Calculated properties

With rev-vdW-DF2, we obtain for the dissociation of adsorbed Si2H6 into adsorbed SiH3SiH2 and H on the Si-terminated (111) surface of C54-phase TiSi2 with 8.8 preadsorbed Si atoms per nm² (surface cell area 1.36 nm²) a breaking Si-H bond distance at the TS of 1.79 Å, a transition-state imaginary-mode wavenumber with immobile slab atoms, sign dropped of 378 cm-1, a net Bader charge on the adsorbate in the activated complex of -0.24 e and a zero-point energy correction to the forward activation energy of -0.09 eV.
Calculations on the reaction SiH3Cl* → SiH2Cl* + H* on Ni/Si-terminated NiSi(111) with rev-vdW-DF2 (remark: the saddle is mainly another motion than the bond's breaking) yield a breaking Si-H bond distance at the TS of 1.50 Å, a transition-state imaginary-mode wavenumber with immobile slab atoms, sign dropped of 52 cm-1, a net Bader charge on the adsorbate in the activated complex of -0.02 e and a zero-point energy correction to the forward activation energy of -0.01 eV.
Calculations on H atom transfer from adsorbed SiH4 to the Si-terminated Mo3Si(110) surface, leaving SiH3* with rev-vdW-DF2 yield a breaking Si-H bond distance at the TS of 2.41 Å, a transition-state imaginary-mode wavenumber with immobile slab atoms, sign dropped of 313 cm-1, a net Bader charge on the adsorbate in the activated complex of -0.52 e and a zero-point energy correction to the forward activation energy of -0.08 eV.
With rev-vdW-DF2, we obtain for the reaction SiH3CH2CHCH2* → SiH2CH2CHCH2* + H* on Ni-terminated δ-Ni2Si(100) (axes b < a < c) (remark: it probably has a faster way to split) a breaking Si-H bond distance at the TS of 2.09 Å, a transition-state imaginary-mode wavenumber with immobile slab atoms, sign dropped of 374 cm-1, a net Bader charge on the adsorbate in the activated complex of -0.05 e and a zero-point energy correction to the forward activation energy of -0.04 eV.